Computed values

GGA-PBEsol run on Cu3Ag (space group Pmm2) finished: lowest zone-centre optic mode frequency (negative when imaginary) = 94.57 cm⁻¹
GGA-PBEsol run on La4RhLi3 (space group Pmm2) finished: cell volume per atom = 27.1 A^3/atom
GGA-PBEsol run on SrCu2GeTe4 (space group I-42m) finished: bulk modulus B = 41 GPa
GGA-PBEsol run on Na4CuCl5 (space group R3m) finished: cell volume per atom = 26.4 A^3/atom
r2SCAN+D3(BJ)-ATM run on C6I6 (space group P21/c), -0.75% biaxial strain in the (001) plane finished: theoretical band gap = 1.26 eV
optB88-vdW run on Mn2SeTe (space group P3m1) (remark: not the ground state) finished: DOS within ~0.2 eV of EF = 0.717 states/eV per atom, average band velocity magnitude at EF = 1.247 10⁵ m/s, electron spin polarization in an energy window around EF = -71.14 %, maximum local spin moment = 4.334 μB
rVV10 run on C30H16N9 (space group P-1) finished: theoretical band gap = 0.00 eV
r²SCAN run on Pt3CuZn4 (space group Cmcm) finished: cell volume per atom = 13.9 A^3/atom
GGA-PBEsol run on PtNi2Ge4 (space group R-3m) finished: ΔEf = -0.35 eV per atom
GGA-PBEsol run on Ag4Mg5Tl (space group P4/mmm) finished: cell volume per atom = 18.9 A^3/atom
rev-vdW-DF2 run on YGa (space group Cmcm) finished: DOS within ~0.2 eV of EF = 0.851 states/eV per atom, average band velocity magnitude at EF = 2.893 10⁵ m/s
GGA-PBEsol run on Ba2SnOS3 (space group Immm) (remark: doubtful) finished: orientationally averaged effective hole mass (harmonic average) = 0.680 m₀
DFT-LDA run on PdPtZnTe6 (space group P312) finished: theoretical band gap = 0.00 eV
r²SCAN run on Zr4SnSe6Te4 (space group P3m1) finished: DOS within ~0.4 eV of EF = 0.189 states/eV per atom
MEAM (force field) run on MnFe2Co (space group I4/mmm) finished: arithmetic mean of the Voigt and Reuss shear moduli = 60.07 GPa, Hill Young's modulus EH = 162.4 GPa, C11 = 214.6 GPa, C12 = 166.4 GPa, C13 = 159.2 GPa, C33 = 254.9 GPa
vdW-DF-cx run on LaBiS (space group P4/nmm), -1.6% isotropic strain within the (001) plane finished: theoretical band gap = 0.00 eV